First-principles data

ωB97X-D3(BJ) run on product-side complex on the gas-phase ligand-exchange pathway from GaF3 + AlH3 to GaHF2 + AlH2F, singlet finished: Mayer bond order (MBO) of the additional F–Al bond linking the reactants = 0.70, Hirshfeld group charge Q of the atoms originating from the first reactant = -0.25 e